- monoclinic Cu2B2SeS3 (C2): DFT-r2SCAN rate of change of the band gap with pressure -15.7 meV/GPa, calculated ∂Eg/∂(ln V) 1.81 eV, calculated volume deformation potential of the minimum direct band gap 1.81 eV, bulk modulus −V(∂P/∂V) 116 GPa
- monoclinic bismuth copper sulfide (Bi5CuS8) (C2): DFT-r2SCAN rate of change of the band gap with pressure -19.2 meV/GPa, calculated ∂Eg/∂(ln V) 0.83 eV, calculated volume deformation potential of the minimum direct band gap 1.33 eV, bulk modulus −V(∂P/∂V) 43.4 GPa
- monoclinic LaMoO4F (lanthanum fluoride molybdate) (C2/m): DFT-r2SCAN rate of change of the band gap with pressure -3.3 meV/GPa, calculated ∂Eg/∂(ln V) 0.20 eV, bulk modulus −V(∂P/∂V) 62.1 GPa
- Li4BeN2 (R-3m): DFT-r2SCAN rate of change of the band gap with pressure -3.3 meV/GPa, calculated ∂Eg/∂(ln V) 0.24 eV, calculated volume deformation potential of the minimum direct band gap -4.04 eV, bulk modulus −V(∂P/∂V) 71.8 GPa